Simulation summary

SiTe (space group R-3m), Al substituting for Si, 1 in 14 | BEEF-vdW | density of electronic states g(E) within roughly 0.4 eV on either side of the Fermi level 0.112 states/eV per atom
As₃Sc₁₀Se₃ (space group No. 157) | GGA-PBEsol | density of electronic states g(E) within roughly 0.4 eV on either side of the Fermi level 0.695 states/eV per atom
VNCl4 (space group P-1), neutral Cl-on-N antisite, 36-atom cell | HSE06+D3(BJ) | theoretical largest eigenvalue gap in the neighborhood of the Fermi level 2.527 eV | theoretical E_gap (HOMO-LUMO) 2.527 eV | cell spin magnetic moment 2 Bohr magnetons | maximum site-projected spin moment 1.882 Bohr magnetons
Br₄H₄Hf₄STe₃ (space group No. 160) | optPBE-vdW | ΔH_f -1.09 eV per atom
V5Mo7 (space group C2/m) | PBEsol+DMFT | largest lasting magnetic moment of any d shell in the paramagnetic regime 0.129 Bohr magnetons | maximum short-time (τ = 0) d-shell moment 1.861 Bohr magnetons | quasiparticle mass renormalization 1.171
KAg2VO4 (space group I-42m), (100) surface, 14.5 Å film | DFT-LDA (remark: doubtful: it includes the strain energy of another functional's geometry) | specific surface energy 0.46 J/m²
Fe3Ni4Pd (space group Cmmm) | EAM (force field) | bulk modulus B 145 GPa
NiO₄W (space group No. 13), Ce-for-W substitution (Ce_W), 1 of 4 replaced | GGA-PBEsol (remark: not the ground state) | cell spin magnetic moment 6 Bohr magnetons | maximum site-projected spin moment 1.360 Bohr magnetons